Compound & Symmetry & Functional & Result \\
\hline
double perovskite Sr$_{2}$AlNbO$_{6}$ & - & an independent-particle absorption spectrum (r²SCAN, shifted to HSE06's gap) & Δn(589 nm) 0.000; refractive index at a wavelength of 589 nm 2.09; calculated optical absorption edge minus bandgap 0.23 eV \\
LuThAsS & R3m & r²SCAN & formation energy -1.83 eV atom⁻¹ \\
sodium tin iodide Na$_{2}$SnI$_{4}$ & Cmcm & r²SCAN+rVV10 & ρ$_{calc}$ 4.30 g/cm3; energy relative to competing phases 18 meV per atom; atomization energy per atom 2.70 eV atom⁻¹ \\
Cu3GaS4 & I-42m & r²SCAN & smallest principal plasma frequency ħω_p 3.58 eV; solar absorption efficiency of a flat surface 51 %; light transmittance τ$_{v}$ of a layer of thickness 200 nm under daylight illumination 23 % \\
TlAsTe$_{2}$ & R$\bar{3}$m & r²SCAN+rVV10 & ρ$_{calc}$ 7.33 g/cm3; energy relative to competing phases 18 meV per atom; atomization energy per atom 2.73 eV atom⁻¹ \\
Sr4SiAs4 & I-42m & r²SCAN with spin-orbit coupling & r2SCAN valence-band split-off energy 0.266 eV; r²SCAN spin-splitting energy ΔE at the VBM 0.000 meV; valence-band-edge Rashba constant calculated with r²SCAN 0.03 eV Å; CBM spin splitting (r2SCAN) 1 meV; Rashba parameter at the conduction band minimum (r2SCAN) 0.08 eV Å \\
KNaAu intermetallic & Fmmm & r²SCAN & magnetic moment 0.00 μB/atom \\
Mn$_{3}$SeS$_{2}$ & P6$_{3}$/mmc & r²SCAN+rVV10 & formation energy -1.03 eV atom⁻¹ \\